At the DFT-LDA level, La3Al3Si (0 1 0) (space group Imm2, orthorhombic) (11.0 Å film) (remark: doubtful: it includes the strain energy of another functional's geometry) shows a surface energy γ of 1.23 J/m².
At the DFT (r2SCAN) level, BeHgZn2S4 (11-20) (space group R3m, rhombohedral) (7.5 Å film) shows a surface energy γ of 0.32 J/m².
At the hybrid DFT (HSE06) level, CsCl-type iron monosilicide (1 1 0) (17.4 Å film) (remark: doubtful: it includes the strain energy of another functional's geometry) shows a surface energy γ of 2.11 J/m².
According to WC, the (11-20) face of copper chromium disulfide (CuCrS2) (space group R3m, rhombohedral) (6.9 Å film) (remark: doubtful: it includes the strain energy of another functional's geometry) has a surface energy γ of 0.84 J/m².
At the r2SCAN+SOC level, Sc4AgZn2Al (10-10) (space group R-3m, rhombohedral) (6.8 Å film) (remark: doubtful: it includes the strain energy of another functional's geometry) shows a surface energy γ of 1.53 J/m².
At the PET-OMat-S (machine-learned potential) level, the (11-20) surface of FeCo7 (space group P-6m2) (4.9 Å film) shows a surface energy γ of 2.52 J/m².
At the DFT-LDA level, AuCuF6 (0 1 0) (space group P21/c, monoclinic) (13.8 Å film) (remark: doubtful: it includes the strain energy of another functional's geometry) shows a surface energy γ of 0.92 J/m².
At the DFT (r2SCAN) level, the (100) surface of In4GeS3 (space group Pmmn) (5.5 Å film) shows a surface energy γ of 0.26 J/m².
At the PET-OMat-S (machine-learned potential) level, Zr6FeCo5 (0 1 0) (space group Cmmm, orthorhombic) (13.3 Å film) shows a surface energy γ of 1.45 J/m².
According to DFT-LDA, the (11-20) surface of Rh3Co4 (space group R-3m) (5.2 Å film) (remark: doubtful: it includes the strain energy of another functional's geometry) has a surface energy γ of 3.10 J/m².
At the HSEsol level, Ca2MgPt2 (1 0 0) (space group Immm, orthorhombic) (4.3 Å film) (remark: doubtful: it includes the strain energy of another functional's geometry) shows a surface energy γ of 1.00 J/m².
According to DFT (PBEsol), Co3PdNi2 (11-20) (space group P3m1, trigonal) (7.6 Å film) has a surface energy γ of 2.36 J/m².
According to PET-MAD-S 1.6 (machine-learned potential), Sr2PdGa3 (11-20) (space group P-6m2, hexagonal) (8.7 Å film) has a surface energy γ of 0.99 J/m².
At the TM level, TaCu2Al (1 1 0) (space group P4/mmm, tetragonal) (6.1 Å film) (remark: doubtful: it includes the strain energy of another functional's geometry) shows a surface energy γ of 2.30 J/m².
At the DFT (r2SCAN) level, InCrO2 (11-20) (space group R-3m, rhombohedral) (7.5 Å film) shows a surface energy γ of 1.72 J/m².
According to DFT (PBEsol), BaSr3S4 (1 1 0) (space group P4/mmm, tetragonal) (12.2 Å film) has a surface energy γ of 0.39 J/m².
According to hybrid DFT (HSE06), BaCu2Al (11-20) (space group R-3m, rhombohedral) (12.8 Å film) (remark: doubtful: it includes the strain energy of another functional's geometry) has a surface energy γ of 0.89 J/m².
At the DFT-LDA level, Ba5CaMg4 (1 0 1) (space group P4/mmm, tetragonal) (8.4 Å film) (remark: doubtful: it includes the strain energy of another functional's geometry) shows a surface energy γ of 0.80 J/m².
At the rev-vdW-DF2 level, ZrRuRhGa (1 1 0) (space group F-43m, cubic) (11.0 Å film) (remark: doubtful: it includes the strain energy of another functional's geometry) shows a surface energy γ of 2.23 J/m².
At the MACE-MPA-0 (machine-learned potential) level, MgCd2Hg2S5 (1 0 0) (space group Imm2, orthorhombic) (8.2 Å film) shows a surface energy γ of 0.28 J/m².
At the rev-vdW-DF2 level, the (010) surface of Y6BSe3S2 (space group C2/m) (11.7 Å film) (remark: doubtful: it includes the strain energy of another functional's geometry) shows a surface energy γ of 1.11 J/m².
According to r2SCAN+rVV10, the (010) surface of PtGeTe (space group Pca21) (12.6 Å film) (remark: doubtful: it includes the strain energy of another functional's geometry) has a surface energy γ of 0.83 J/m².
According to DFT (PBEsol), KRuO3 (10-11) (space group R-3m, rhombohedral) (4.5 Å film) has a surface energy γ of 0.46 J/m².
At the DFT (PBEsol) level, the (101) surface of VRuAg2 (space group P4/nmm) (8.6 Å film) shows a surface energy γ of 2.01 J/m².
At the PET-OMat-S (machine-learned potential) level, Hf2TiNi (1 1 0) (space group P4/mmm, tetragonal) (11.0 Å film) shows a surface energy γ of 1.46 J/m².
At the DFT (PBEsol) level, TiNb (1 1 0) (space group P4/nmm, tetragonal) (9.2 Å film) shows a surface energy γ of 2.09 J/m².
At the DFT (r2SCAN) level, V2Mo (1 1 0) (space group I4/mmm, tetragonal) (10.6 Å film) shows a surface energy γ of 2.70 J/m².
At the r2SCAN+D3(BJ) level, Sc2HfPd3Ge3 (0 1 0) (space group Amm2, orthorhombic) (17.4 Å film) shows a surface energy γ of 2.12 J/m².
At the r2SCAN+SOC level, Y2PdGa (1 1 0) (space group P4/mmm, tetragonal) (9.9 Å film) shows a surface energy γ of 1.12 J/m².
At the MACE-MPA-0 (machine-learned potential) level, the (11-20) surface of BaPdAgZn (space group R3m) (4.5 Å film) shows a surface energy γ of 0.62 J/m².
According to DFT (PBEsol), the (0 0 1) face of copper antimony disulphide (CuSbS2) (space group C2/c, monoclinic) (10.6 Å film) has a surface energy γ of 0.16 J/m².
According to DFT (r2SCAN), the (100) surface of Zr2TiSi2 (space group P4/mbm) (13.6 Å film) has a surface energy γ of 2.44 J/m².